- α-silicon nitride, substitutional barium on the silicon site, Wyckoff position 6c at (0.08, 0.51, 0): DD-RSH-CAM transition level above valence band (0/-1) 3.48 eV, transition level below conduction band (0/-1) 3.82 eV, transition level above valence band (-1/-2) 3.70 eV, transition level below conduction band (-1/-2) 3.60 eV